Simulation summary

BiSb<sub>3</sub>Te<sub>3</sub> (R-3m, #166) | r²SCAN+rVV10 | surface energy of the lowest termination of the easiest face: 0.15 J/m² | work function of the lowest termination of the easiest face: 4.48 eV
Zr4CuO2 (Cmcm) | r2SCAN | surface energy of the lowest termination of the easiest face: 1.62 J/m² | work function of the lowest termination of the easiest face: 3.37 eV